YPt2Ga, (10-10) film, about 11 Å thick (on the ordered crystal's own axes), with Au for the outermost Pt by r2SCAN meta-GGA → E_vac − EF 3.64 eV
Sc2TeS (R3m), (11-20) surface, 5.6 Å film by WC → E_vac − EF 3.59 eV
Pd₂InAl(110) slab (P4/mmm), 4.3-Å-thick slab by HISS (remark: doubtful) → E_vac − EF 4.56 eV
Sc₄TiSb₅, (001) film, approx. thickness: 14 Å, orientation: {100} (parent cubic basis) by HSE06 hybrid DFT → E_vac − EF 4.14 eV
InGa₃N₂Sb₂(112̄0) slab (R3m), 9.5-Å-thick slab by DFT (PBEsol) → E_vac − EF 4.26 eV
Fe4Zn3, (001) film, about 10 Å thick ({100} on the underlying cubic axes), with Ag for the outermost Zn by HSE06 hybrid DFT → E_vac − EF 4.16 eV
Zr₆N₂O(001) slab (Pnnm), 9.7-Å-thick slab by DFT-LDA → E_vac − EF 3.25 eV
La₉Ga₄(001) slab (I4/m), 7.6-Å-thick slab by r2SCAN meta-GGA → E_vac − EF 2.96 eV
Hf₄CN(110) slab (I4₁md), 10.7-Å-thick slab by DFT (PBEsol) → E_vac − EF 3.37 eV
Hf₃CoGe₂(001) slab (Pnma), 5.1-Å-thick slab by DFT (PBEsol) → E_vac − EF 4.20 eV
Rh3CuZn2, (010) film, about 13 Å thick ({110} on the underlying cubic axes) by HSEsol → E_vac − EF 5.03 eV
Cu₂TiTe₃ (P2₁/m), sheet, 1L by r2SCAN+SOC → E_vac − EF 4.47 eV
LaRuNiGa₂(100) slab (P4/nmm), 8.7-Å-thick slab by r2SCAN+rVV10 → E_vac − EF 3.92 eV
RhCoZnAl(110) slab (F4̄3m), 4.1-Å-thick slab by PBEsol+SOC → E_vac − EF 4.63 eV
CaNi₄Sn₆(100) slab (I4̄2m), 10.1-Å-thick slab by DFT (PBEsol) → E_vac − EF 4.31 eV
Hf2ZrNbN4 (R-3m), (11-20) surface, 4.7 Å film by HSE06 hybrid DFT → E_vac − EF 3.42 eV